Compound & Symmetry & Case & Theory & Remark & Voronoi spin population of the atom [electrons] & Local s-channel spin population (PAW-sphere projection) [electrons] & Integrated p spin density inside the atomic PAW sphere [electrons] & Integrated d spin density inside the atomic PAW sphere [electrons] & f-electron spin density integrated over the atomic PAW sphere [electrons] \\
\hline
HZO (HfZrO₄) & Pc & pair made of Y on the Hf site and La on the Hf site, polar orthorhombic phase, Hf and Zr in alternate (001) planes, charge -1, spin 1/2, about C1 symmetry, nucleus: Y with 8 O at 2.15 to 2.94 Å, part of the defect, 2.22 Å from the atom with the most spin & HSE06 hybrid DFT & this charge is never the stable one & -0.007 & -0.002 & -0.003 & -0.008 & 0.001 \\